Calculated properties

Compound  Space group  System  Functional  Remark  Total-energy difference E − E_P31c [meV atom⁻¹]
β-N$_{4}$Si$_{3}$  -  P63 starting geometry  vdW-DF-cx  doubtful: it includes the strain energy of another functional's geometry  -3.37
beta-Ge3N4  P63/m  -  DFT (PBE)  -  2.71